Calculated properties

[PBEsol] La₂TaNbS₈ (C2): bulk elastic modulus = 74 GPa
[HSE06] Hf₂AlN (Immm): bulk elastic modulus = 159 GPa
[r²SCAN] vanadium monohydride (Cccm): bulk elastic modulus = 195 GPa
[PBEsol] K2ScInO4 (P2/m): bulk elastic modulus = 100 GPa
[HISS] MoNiAl₂ (P4/mmm): bulk elastic modulus = 187 GPa
[PBEsol] CsCdBi (P4/nmm): bulk elastic modulus = 16 GPa
[PBEsol] KNiF2Cl2 (P4/mmm): bulk elastic modulus = 55 GPa
[PBEsol] Ca₂CdSnN (P4/mmm): bulk elastic modulus = 63 GPa